Calculated properties

According to rev-vdW-DF2, a layer of atomic F on the Ir(111) surface (5.2 F atoms/nm²) (remark: this method missed its lab check on pure metals; metastable, as a structure with another adatom moved lies lower) has a mean adsorption energy per F atom (F taken from gaseous HF minus ½ H2, negative if exothermic) of 0.26 eV.
According to RPBE//rev-vdW-DF2, CH₃NC* on TiSi₂(131) (C54 phase, Si/Ti termination, cell with a < b < c) (remark: the same calculation in rev-vdW-DF2 missed its lab check) has an E_form (ref. CH₄(g), NH₃(g), H₂(g)) of 2.89 eV.
At the r2SCAN+rVV10 level, the reaction GeH2(g) + H* → GeH3* (insertion in a surface bond) at a surface Si atom at a step's edge on H-covered Si(001)-2×1 with unrebonded SB steps (4.73 nm² cell) shows a zero-point energy correction to the activation energy from the adsorbed state of -0.01 eV, a ΔE_ZPE of the TS with respect to the separated reactants of 0.07 eV, a zero-point vibrational energy (ZPVE) correction to the adsorption energy of the reactant before it reacts of 0.08 eV and a ZPE contribution to the overall reaction energy, from the separated reactants to the product of 0.15 eV.
According to HSE06-D3(BJ)//r2SCAN+rVV10, the reaction O-H* + Hf(MeCp)2Me2 → O-Hf(MeCp)Me2* + MeCpH (Hf(MeCp)2Me2 = dimethylbis(methylcyclopentadienyl)hafnium) on amorphous Al2O3 with 7.2 OH per nm² (2.22 nm² cell) (remark: r2SCAN+rVV10 missed its lab check on barriers; one patch of a glass that a learned potential made; the slab has a lower form) has a transition-state energy referenced to the reactants at infinite separation of -0.26 eV.
According to r2SCAN+rVV10, a pseudomorphically strained Mg thin film on an adsorbate-free ZrN(100) substrate (3 atomic layers thick) has a workfunction of 3.66 eV, a nearest-neighbour distance between first-layer atoms and substrate N atoms of 2.20 Å and a surface-layer spin moment per atom, magnitude, from Hirshfeld analysis of 0.00 Bohr magnetons.
According to r²SCAN, interstitial F next to interstitial H in diamond-cubic Ge (space group Fd-3m) (at the measured lattice, charge 0) has a mean QTAIM charge q(Ge) of 3 atoms 5.8 Å from the centre of the defect of -0.02 e.
According to rev-vdW-DF2, CH₂NH₂* → CH₂* + NH₂* on Si-terminated IrSi(011) (b < a < c) (remark: not checked against measurements) has an energy change of the surface reaction, each species adsorbed on its own of -0.44 eV.
At the harmonic transition-state theory on optB88-vdW//rev-vdW-DF2 level, the reaction RhCp(CO)2* + O* → Rh(CO)2* + cyclo[CH(O)CHCHCHCH]* on Rh(111) precovered with 10.2 O per nm² (cell cross-section 1.57 nm^2) (remark: the same calculation in rev-vdW-DF2 missed its lab check on clean surfaces' barriers; the barrier may be far too high, as the path may not begin at the reactant's lowest pose; the layer rearranges into a higher form than its reference, and a lower one may exist; the barrier may be too low, as DFT didn't follow the whole path; only an estimate, as no saddle converged; may be too fast, as any rise to the separated fragments isn't counted) shows a log10(kf/s⁻¹) at 200 °C, per site at unit coverages of -16.7, a log10(kf/s⁻¹) at 300 °C, per site at unit coverages of -11.3 and a log10(kf/s⁻¹) at 400 °C, per site at unit coverages of -7.5.
According to PBEsol on HSE06 geometries, an O dangling bond (backed by one Si) (charge -1; 4.0 Å into the amorphous SiO2 from the interface; nearest its centre are O at 0.0 Å, Si at 1.6 Å and Si at 1.8 Å) in a stack of SiO2 on Si(001) (remark: atoms' shifts narrowly missed their lab check; one small model of the interface) has a defect-induced O 1s BE shift without final-state effects (mean of 2 atoms 2.7 Å from the defect center) of -0.68 eV, an initial-state Si 2p XPS shift produced by the defect at a single atomic site 3.4 Å from its center of -0.67 eV, an initial-state O 1s XPS shift produced by the defect at a single atomic site 3.5 Å from its center of -0.49 eV, an initial-state O 1s XPS shift produced by the defect at a single atomic site 3.6 Å from its center of -2.09 eV, a defect-induced Si 2p core-level binding energy shift (initial-state approximation, single atom at 3.7 Å from the defect centre, lower-valued of 2 groups there) of -0.96 eV and an initial-state contribution to the defect-induced Si 2p binding-energy shift ΔEB, averaged over 2 atoms 3.7 Å from the defect center (algebraically higher of 2 distinct shifts at that distance) of -0.86 eV.
According to r2SCAN + T-matrix and Boltzmann transport, a Sb-for-Ga substitution in zinc-blende gallium arsenide (with 1 × 10²⁰ cm⁻³ of charge-neutral defects) (remark: this method missed its lab check; rough, as its electronic state depends on the k-points) has a mean rate of pure mass-difference scattering of phonons by defects at 0.5 THz of 0.0064 ns⁻¹, a mean rate of pure mass-difference scattering of phonons by defects at 1 THz of 0.14 ns⁻¹, a mean rate of pure mass-difference scattering of phonons by defects at 1.5 THz of 1.6 ns⁻¹, a mean rate of pure mass-difference scattering of phonons by defects at 2 THz of 16 ns⁻¹, a mean rate of pure mass-difference scattering of phonons by defects at 3 THz of 11 ns⁻¹ and a mean rate of pure mass-difference scattering of phonons by defects at 4 THz of 2.5 ns⁻¹.
According to scalar-relativistic r2SCAN, the Se + Te system (two neutral atoms in free space) (most stable electronic state found, plus sign indicates excess positive charge on the Te side) has a permanent dipole moment (PDM) at R = 2.2 Å of 0.79 D.
At the transition-state theory on rev-vdW-DF2//r2SCAN+rVV10 level, the reaction [CH3O3S]* + MoCl5 → Cl* + [CH3O3S]MoCl4* at a full inhibitor layer of methanesulfonic acid (bound by MeSO3H → CH3SO3* + ½ H2; 5.9 per nm²), less one molecule per cell, on bare Mo(110) surface (supercell area 1.54 nm², p_gas = 10 Pa) (remark: not checked against measurements; each molecule is taken to wait as the bound ion; from a constrained structure, not a true saddle; the adsorbed precursor is ionized, so this holds only at about one per cell; the product can fall back, so it assumes a further step that takes 1 s; the reference layer relaxed to a lower form; the top may be a constrained point on the way into the layer; with estimated vibrations) shows a log10 of net reaction events per site per second at 250 °C, disregarding competing reactions of -11.8, a log10 of net reaction events per site per second at 400 °C, disregarding competing reactions of -9.4 and a log10 of net reaction events per site per second at 550 °C, disregarding competing reactions of -7.9.
According to RPBE//rev-vdW-DF2, the reaction of adsorbed Ta(NH)I₅ with adsorbed H to form adsorbed Ta(NH)I₄ and HI on the N-terminated (101̄1) surface of ε-TaN (remark: this method puts whole depositions too far uphill; a pose with a barely broken bond is lower) has an energy change of the surface reaction, each species adsorbed on its own of -1.25 eV.
According to ωB97X-D3(BJ), gaseous SiMe3I⁻ (doublet, in loosely held pieces, anion of: iodotrimethylsilane) (remark: the ion is at best metastable) has a q_Hirshfeld(Si) of 0.23 e, a q_Hirshfeld(I) of -0.79 e, a Hirshfeld spin population ρ_spin(Si) of 0.73 and a Hirshfeld spin population ρ_spin(I) of 0.00.
At the PBE0-D3(BJ) level, gaseous Zn(dmae)2 (dmae: 2-dimethylaminoethoxo) shows a dipole moment μ of 4.04 D, a HOMO level of -6.07 eV, a theoretical ε_LUMO − ε_HOMO of 5.72 eV, a vibrational zero-point energy of 759.1 kJ/mol, a standard molar entropy at 298 K of 521 J/(mol K) and a harmonic frequency of the strongest IR band of 1151 cm⁻¹.
At the a collision-limit estimate on PBE0-D3(BJ) level, the gas-phase reaction SiMe(OMe)3 → Si(OMe)3 + Me (remark: not checked against measurements) shows a common logarithm of an upper bound on the high-pressure-limit rate constant in s⁻¹ at 200 °C of -25.1, a common logarithm of an upper bound on the high-pressure-limit rate constant in s⁻¹ at 300 °C of -17.5 and a common logarithm of an upper bound on the high-pressure-limit rate constant in s⁻¹ at 400 °C of -12.3.
According to r²SCAN, N at the Σ27 (115)[1-10] symmetric tilt grain boundary in fcc Cu (one solute atom per 1.00 nm²) (remark: not checked against measurements) has an interstitial-solute surface segregation energy, bulk Cu reference, as-cleaved solute position (negative for favorable segregation) of -0.84 eV.
According to ωB97M-V//r2SCAN+rVV10 with a CCSD(T) cluster correction, the reaction N-H* + SiMe2(NMe2)2 → N-SiMe(NMe2)2* + CH4 (first ligand exchange) on β-Si₃N₄(0001) bearing 6.0 NH₂ groups and 6.0 NH groups per nm² (periodic surface cell, 1.50 nm²) (remark: r2SCAN+rVV10 missed its lab check on barriers) has a transition-state energy relative to the adsorbed state of 2.71 eV, an apparent barrier referenced to separated reactants of 2.07 eV, a reverse barrier height with respect to the products in their adsorbed state of 3.51 eV and an overall barrier height, largest energy difference between any state and a later, higher one, counting desorption of 2.71 eV.
According to transition-state theory on optB88-vdW//r2SCAN+rVV10 (no better than guessing on published processes), the initial uptake of tricarbonyl(trimethylenemethane)ruthenium after the inhibitor aniline (100 Pa; a full layer wherever it stays) on clean TiN(100) vs. amorphous Si₃N₄ (4.3 NH₂/nm², 4.3 NH/nm²) (precursor supplied at 10 Pa) (remark: r2SCAN+rVV10 missed its lab check on sticking probabilities; first steps on ideal surfaces, not a film's selectivity; one patch of a glass that a learned potential made; the limits are for a further step that takes 1 s or no time; the slab has a lower form; this approach missed its lab check on selectivity; uptake on TiN(100) is rough) has a log₁₀ of uptake rate on TiN(100) over Si₃N₄ (lower limit, 150 °C) of -49.5, a log₁₀ of uptake rate on TiN(100) over Si₃N₄ (lower limit, 250 °C) of -40.4, a log₁₀ of uptake rate on TiN(100) over Si₃N₄ (lower limit, 350 °C) of -34.2, an upper bound of the log10 uptake-rate ratio of TiN(100) to Si₃N₄ at 150 °C of -44.6, an upper bound of the log10 uptake-rate ratio of TiN(100) to Si₃N₄ at 250 °C of -35.0 and an upper bound of the log10 uptake-rate ratio of TiN(100) to Si₃N₄ at 350 °C of -29.8.
At the r2SCAN ΔSCF on r2SCAN+rVV10 geometries level, a surface O atom (bonded to Si, and to Ge of the adsorbate; 0.1 Å below the adsorbate-free surface's top heavy atom) beside the adsorbed product of the step Ge-O-H* + Hf(NMe2)4 → Ge-O-Hf(NMe2)3* + HNMe2 (earlier: GeCl4 binds at O-H and loses Cl as HCl, then H2O replaces the grafted group's Cl with OH, releasing HCl (three times)) on (101) face of alpha-cristobalite SiO₂ carrying 4.9 hydroxyls per square nanometre as single silanols (at a coverage of 0.61/nm²) (remark: its lab check passed, but had no case like this; the product may have lower forms) shows an O 1s binding energy (referenced to the vacuum level of the adsorbate-free surface, calibrated to one measured line) of 537.35 eV, an O 1s BE shift from the substrate signal of -0.62 eV, a ΔBE_initial(O 1s) vs. substrate peak of -0.27 eV and a final-state component of the O 1s CLS (referenced to the substrate line) of -0.35 eV.
At the rev-vdW-DF2 level, CCOH_ads on ruthenium (101̄1) shows a Bader charge on the adsorbate (net) of -0.64 e, a work function change upon adsorption at one adsorbate per 0.93 nm² of -0.19 eV and a harmonic ν_max of the adsorbate of 3578 cm⁻¹.
According to HSE06 (partly with r2SCAN force constants) + T-matrix and Boltzmann transport, an O-for-C substitution in 4H-silicon carbide (4H polytype, off-center O on the hexagonal C site, neutral charge state, defect concentration 1×10²⁰ cm⁻³) (remark: the same calculation in r2SCAN missed its lab check; from a small supercell, whose images affect the defect strongly) has a 300 K lattice thermal conductivity k⊥c of 164 W/(m K) and a lattice contribution to the thermal conductivity in the c direction at 300 K of 155 W/(m K).
At the CCSD(T)//ωB97X-D3(BJ) level, the gas-phase addition pathway from OsO₄ + HCHO to OsO₂(HCOO)(OH) (remark: not checked against measurements; its basis overbinds saddles with such heavy atoms, so the barrier is probably too low) shows an enthalpy barrier at 298 K with respect to the free reactants on the singlet potential energy surface of 102.0 kJ/mol.
According to LAK ΔSCF on r2SCAN geometries, an O atom (neighbours In at 2.08 Å (which has 5 O), In at 2.09 Å (5 O), In at 2.11 Å (4 O); 2.45 Å from the defect) at interstitial H (charge -1; as H on metal; nearest metals In at 1.8 Å, In at 2.2 Å, Zn at 2.4 Å, In at 2.5 Å and In at 3.1 Å) in amorphous In-Ga-Zn oxide (In:Ga:Zn = 4:2:3) (remark: not checked against measurements; a learned potential made the glass; usually not the lowest form at this charge; without the cell's charged background, about 0.2 eV higher per unit of positive charge) has an oxygen 1s core-level binding energy minus its mean value in the film without defects of -0.59 eV.
At the a collision-limit estimate on CCSD(T)//PBE0-D3(BJ) level, the gas-phase reaction GeMe3(OSiH3) → GeMe2(OSiH3) + Me (remark: not checked against measurements) shows a common logarithm of an upper bound on the high-pressure-limit rate constant in s⁻¹ at 200 °C of -19.2, a common logarithm of an upper bound on the high-pressure-limit rate constant in s⁻¹ at 300 °C of -12.6 and a common logarithm of an upper bound on the high-pressure-limit rate constant in s⁻¹ at 400 °C of -8.0.
At the PBE0-D3(BJ)/SMD//B3LYP-D4 level, hydrolytic Si–Si cleavage by solvent water at a SiHF-Si edge position of the H-passivated Si10 cage mimicking Si(100) (+3 explicit H2O, pure H2O, associative) (remark: this method missed its lab check) shows a Gibbs free energy barrier at 25 °C (largest rise from the reactants or any preceding minimum) of 74.4 kJ/mol and a base-10 logarithm of the per-bond Eyring rate (s⁻¹) in neat water at 25 °C of -0.2.
At the r²SCAN level, the coherent (111) twin boundary in scandium trialuminide (space group Pm3̄m) (stretched by 3% perpendicular to the plane, with the work term for that constant stress included) (remark: rough) shows an excess volume per unit fault area, ΔV/A of -0.04 Å.
According to r2SCAN+rVV10, the Zr-on-N defect in suspended monolayer β-ZrNCl (remark: the same atoms are lower as another defect; such values missed their lab check) has a double donor level (+2/+1) above Ev of 1.00 eV, a double donor level (+2/+1) below Ec of 1.19 eV and a CTL (+2/+1) w.r.t. vacuum of -5.95 eV.
At the B3LYP-D4/C-PCM level, aqueous-phase Al–O bond breaking by the H₂PO₄⁻ anion in aluminum silicate modeled by the Al(OH)₂(H₂O)-OSi(OH)₃ cluster (plus 3 explicit H2O, etchant conc. 1 M, route beginning with attachment of the incoming group to the metal) (remark: this method missed its lab check; the metal has fewer neighbors than in many solids, so may react far more easily than its film; the metal may hold too few waters; ωB97M-V's barriers on metals are below measured ones; forms with a further bridge, which can be much lower, were left out) shows a Gibbs free energy at 25 °C of the upper point relative to the lower point (points taken from the ωB97M-V barrier) of 50.2 kJ/mol.
According to PBE0-D3(BJ), gaseous ReI4 (remark: a ground state's spin is unsure) has an energy of the doublet relative to the quartet of 18.5 kJ/mol.
According to rev-vdW-DF2, the CCHCHCHCHCH ring adsorbed on N/Ti-terminated TiN(100) has a Bader charge on the adsorbate (net) of -0.59 e, a work function change upon adsorption at one adsorbate per 1.07 nm² of 0.57 eV and a harmonic ν_max of the adsorbate of 3090 cm⁻¹.
According to HSE06-D3(BJ)//r2SCAN+rVV10, gaseous InFCl2 (remark: only r2SCAN+rVV10 has a lab check's verdict) has a dimerisation energy per dimer, negative if bound of -1.95 eV.